DFT results

Formula  System  Method  Remark  Transition-state energy relative to the separated reactants [eV]  Activation barrier relative to the adsorbed state [eV]  Change in transition-state energy on inhibition, inhibited minus uninhibited, most favourable site on each surface [eV]
amorphous HfO2 surface with an OH density of 6.7 nm⁻²  reaction O-H* + Hf(NMe2)4 → O-Hf(NMe2)3* + HNMe2 (Hf(NMe2)4 = tetrakis(dimethylamido)hafnium) at a full inhibitor layer of 1,2-ethanedithiol (bound by ethanedithiol + OH* → C2H5S2* + H2O; 3.3 per nm²), 1.19 nm² cell  HSE06-D3(BJ)//r²SCAN+rVV10  not checked against measurements; from a constrained structure, not a true saddle; one patch of a glass that a learned potential made  0.73  1.64  2.78